Within DFT (r2SCAN), orthorhombic SnZnNbTi (space group Pmmm) is found to have an average DOS within approximately ±0.4 eV of the Fermi level of 0.481 states/eV per atom.

Cd on the Mn site in monoclinic MnCrV3 (space group C2/c) (1/6 substitution) was studied in hybrid DFT (HSE06), where its average DOS within approximately ±0.4 eV of the Fermi level equals 0.423 states/eV per atom.